Q: What does r2SCAN meta-GGA give for tetragonal Pd2CuIn (No. 123)?
A: The reflectance (450 nm) is 56 %, the reflectance (550 nm) is 61 %, the reflectance (633 nm) is 63 % and the reflectance (650 nm) is 63 %.